DFT results

formula, system, method, remark, areal density of contacts from the film's Zr to the electrode's Mo [per nm²], shortest length of contacts from the film's Zr to the electrode's Mo [Å], mean length of contacts from the film's Zr to the electrode's Mo [Å]
short-circuited Mo(110)/Hf0.5Zr0.5O2(001)/Mo(110) capacitor with a polar Pca2_1 film, "8 cation planes thick, ordered alloy, bcc Mo strained to fit the film, abrupt single-domain model, polarization counted from cubic fluorite, with 1 O added for each outermost cation at its top interface, polarized toward the top interface, at the interface that the polarization points toward", r2SCAN+rVV10, not checked against measurements, 12.6, 3.01, 3.32